First-principles data

crystal & symmetry & system & method & vacuum work function [eV] \\
\hline
TlIr2P2 & I4/mmm, #139 & (001) surface plane & r2SCAN+rVV10 & 3.31 \\
Mg4YCa2Ge4 & Immm, #71 & (011) surface plane & r2SCAN meta-GGA & 2.23 \\